gas-phase abstraction pathway from Zn(CH₃)₂ + H to Zn(CH₂)(CH₃) + H₂ | ωB97M-V//ωB97X-D3(BJ) | ΔHr(T = 298 K) -11.9 kJ/mol | molar Gibbs energy change on reaction at 100 °C and a pressure of 1 bar -20.8 kJ/mol | molar Gibbs energy change on reaction at 200 °C and a pressure of 1 bar -23.4 kJ/mol | molar Gibbs energy change on reaction at 300 °C and a pressure of 1 bar -26.1 kJ/mol | molar Gibbs energy change on reaction at 400 °C and a pressure of 1 bar -28.9 kJ/mol
tantalum nitride (space group P6̄m2), Hᵢ migration, without tunneling correction, no direction given | r2SCAN + harmonic transition-state theory (remark: not checked against measurements) | ratio of the diffusion coefficient of deuterium to that of hydrogen at 100 °C 0.35 | ratio of the diffusion coefficient of deuterium to that of hydrogen at 400 °C 0.53 | ratio of the diffusion coefficient of deuterium to that of hydrogen at 800 °C 0.62